| compound | system | method | remark | ⁶⁹Ga isotropic hyperfine coupling [MHz] | ⁶⁹Ga anisotropic hyperfine parameter b (A∥ = a + 2b) [MHz] |
|---|---|---|---|---|---|
| gallium nitride GaN | Ge–vacancy complex (Ge_Ga–Va_Ga), charge +1, spin 3/2, about C1 symmetry, nucleus: Ga with 4 N at 1.93 to 1.94 Å, 1.93 Å from the atom with the most spin | HSE06 hybrid DFT | the ground state is unsure; the isotropic part lacks core polarization | -35.2 | -0.39 |